Simulation summary

| compound | symmetry | functional | remark | volume per atom [Å^3/atom] |
|---|---|---|---|---|
| CaNb2Ru3 | P4/mmm, tetragonal | r2SCAN meta-GGA | - | 17.2 |
| Ca2CdAl7 | P4mm, tetragonal | GGA-PBEsol | - | 20.9 |
| GaSi5 | P-3m1, trigonal | PET-MAD-S 1.6 (machine-learned potential) | doubtful: it relaxed to a cell whose proportions differ from the given one's by over 8% | 14.7 |
| TiSn2Te6 | P-31m, trigonal | r²SCAN+D3(BJ) | - | 30.7 |